Simulation summary

crystal, theory, remark, result
a single Mo adatom on two layers of pseudomorphic Pd on Mo(110), r²SCAN+rVV10, "not checked against measurements; a lower route may have been missed; a lower site may have been missed; the adatom is metastable, as it's lower once it enters or rearranges the surface; it may sink or react before it hops; the adatom is partly embedded, or the surface buckles under it; the added element's arrangement is assumed", hopping diffusion barrier E_hop along the lowest-barrier direction 0.704 eV
a single Cu adatom on Pt(111), RPBE, the same calculation in r2SCAN+rVV10 missed its lab check on barriers, hopping diffusion barrier E_hop along the lowest-barrier direction 0.165 eV
Mo monomer on Ru(0001) with a quarter of the first-layer atoms replaced by W, DFT (PBEsol), not checked against measurements; the added element's arrangement is assumed, hopping diffusion barrier E_hop along the lowest-barrier direction 0.931 eV
single Ir adatom on 0.25 ML N/Ir(111), r²SCAN+rVV10, not checked against measurements; the search for paths was incomplete; a lower route may have been missed; the added element's arrangement is assumed, hopping diffusion barrier E_hop along the lowest-barrier direction 0.892 eV
a single Si adatom on W(110), RPBE, the same calculation in r2SCAN+rVV10 missed its lab check on barriers, hopping diffusion barrier E_hop along the lowest-barrier direction 0.756 eV
Ru monomer on Cu(100) with a quarter of the first-layer atoms replaced by Al, RPBE, not checked against measurements; a lower route may have been missed; the added element's arrangement is assumed, hopping diffusion barrier E_hop along the lowest-barrier direction 0.956 eV; activation energy for adatom exchange with a surface atom 0.672 eV
single H adatom on bare Ti-terminated TiN(111), rev-vdW-DF2, the same calculation in r2SCAN+rVV10 missed its lab check on barriers; the program warned about an electronic state, hopping diffusion barrier E_hop along the lowest-barrier direction 0.396 eV
Al/Ta(110) (single adatom), r²SCAN+rVV10, this method missed its lab check on barriers, hopping diffusion barrier E_hop along the lowest-barrier direction 0.390 eV
a single Mo adatom on Co(0001) with Sn in a quarter of its top layer, RPBE, "not checked against measurements; the adatom is metastable, as it's lower once it enters or rearranges the surface; the added element's arrangement is assumed", hopping diffusion barrier E_hop along the lowest-barrier direction 0.784 eV; activation energy for adatom exchange with a surface atom 1.285 eV
"a single W adatom on Si(100)-(2×1), with one Cl on each dimer atom", rev-vdW-DF2, "the same calculation in r2SCAN+rVV10 missed its lab check on barriers; the adatom is metastable, as it's lower once it enters or rearranges the surface; it may sink or react before it hops; it lies within the top layers, so is no ordinary adatom", hopping diffusion barrier E_hop along the lowest-barrier direction 1.195 eV
single Pt atom adsorbed on the pristine β-Si3N4(0001) surface, rev-vdW-DF2, "the same calculation in r2SCAN+rVV10 missed its lab check on barriers; the surface is metastable, as it has a lower form", hopping diffusion barrier E_hop along the lowest-barrier direction 2.208 eV
single Cu atom adsorbed on clean RuAl(110), rev-vdW-DF2, the same calculation in r2SCAN+rVV10 missed its lab check on barriers, hopping diffusion barrier E_hop along the lowest-barrier direction 0.353 eV
single Cu adatom on bare rutile TiO2(110), DFT (PBEsol), the same calculation in r2SCAN+rVV10 missed its lab check on barriers; depends on the slab's thickness, hopping diffusion barrier E_hop along the lowest-barrier direction 0.497 eV; adatom migration barrier for hopping in the second most favourable direction 1.350 eV
Rh self-adatom on Rh(111), r²SCAN+rVV10, this method missed its lab check on barriers; functionals disagree on its spin; the slab's magnetism may be an artefact, hopping diffusion barrier E_hop along the lowest-barrier direction 0.134 eV
a single Si adatom on bare C54-TiSi2(001), rev-vdW-DF2, "the same calculation in r2SCAN+rVV10 missed its lab check on barriers; the thin slab distorts; the surface is metastable, as it has a lower form", hopping diffusion barrier E_hop along the lowest-barrier direction 0.908 eV; adatom migration barrier for hopping in the second most favourable direction 0.909 eV
a single Ni adatom on graphene, r²SCAN+rVV10, this method missed its lab check on barriers, hopping diffusion barrier E_hop along the lowest-barrier direction 0.256 eV